Computed values

According to PET-OMat-S (machine-learned potential), hexagonal ErCuGe (P63/mmc) (remark: without LO-TO splitting) has a highest-frequency Γ mode without LO–TO splitting of 240 cm⁻¹.